r2SCAN+rVV10 run on intermetallic ScAg₃GaBi₃ (P4mm, No. 99) finished: net magnetic moment μ = 0.0 μB per atom
r2SCAN+rVV10 run on Ge2 P4 Si1 (P4̄2m, No. 111) finished: net magnetic moment μ = 0.0 μB per atom
r2SCAN meta-GGA run on strontium lanthanum antimonide Sr₃La₂Sb₄ (P2₁2₁2₁, No. 19) finished: cell volume per atom = 35 Å3/atom
r2SCAN+rVV10 run on manganese rhodium antimonide MnRh₃Sb₄ (Pmna, No. 53) finished: volumetric mass density = 9.12 g/cm3, formation energy with respect to competing phases = 66 meV atom⁻¹, E_coh = 4.46 eV per atom, N(EF) = 0.42 per eV per atom